DFT results

Formula  Symmetry  System  Theory  Theoretical minimum direct band gap [eV]
cubic rubidium hexabromostannate(IV)  -  at a pressure of 4 GPa  HSE06@PBE  1.747
orthorhombic HfZr₃O₈  Pmm2  strained +6.75% in shear between [100] and [010]  r2SCAN+rVV10  4.350